Simulation summary

* tetragonal K3ScF6 (space group I4/m): HSE06 calculated smallest valence-to-conduction band gap at the same k-point 8.691 eV